CH3Br in P21/c; SOGGA11; electron effective mass 1.58 m_0
rhombohedral Al6GaP4As3 in R3m, no. 160; DFT (PBEsol); electron effective mass 0.33 m_0
monoclinic CsCrAs2S7 in C2, no. 5; DFT (r2SCAN) (remark: not the ground state); electron effective mass 0.45 m_0
orthorhombic Fr4AuBr3 in Cmmm, no. 65; DFT (r2SCAN); electron effective mass 0.56 m_0
HfSeH2 in R3m; vdW-DF2 (remark: doubtful); electron effective mass 0.39 m_0
rhombohedral Li7TaO6 in R3, no. 146; DFT (r2SCAN) (remark: doubtful); electron effective mass 2.67 m_0
orthorhombic SnBr2 in Pnma, no. 62, -1.5% [001] uniaxial strain; rSCAN; electron effective mass 0.55 m_0
β-Mg2V2O7; DFT (PBEsol); electron effective mass 5.80 m_0
triclinic As3SeS2Cl3 in P1, no. 1, P1 configuration, 53% heteroatomic pairs; DFT-LDA; electron effective mass 0.43 m_0
orthorhombic P2S3 in Pnma, no. 62; DFT-LDA; electron effective mass 0.33 m_0
ZrMo2O8 in C2/m; vdW-DF-cx; electron effective mass 0.96 m_0
wolframite-type MgWO4 in P2/c; BLYP; electron effective mass 2.23 m_0
orthorhombic PbI2 in Pnma, no. 62; DFT (r2SCAN); electron effective mass 0.38 m_0
wurtzite BP in P63mc; rSCAN; electron effective mass 0.34 m_0; vs experiment: BP (zincblende, F-43m): electron mass 0.67 m_e (300 K)
KTaO3 in Pm-3m; DFT (PBEsol); electron effective mass 0.38 m_0; vs experiment: electron mass 0.5 m_e (density-of-states, degenerate n-type, Schottky barrier tunnelling)
Na2TlNbO4 in I-42m; DFT-LDA; electron effective mass 0.62 m_0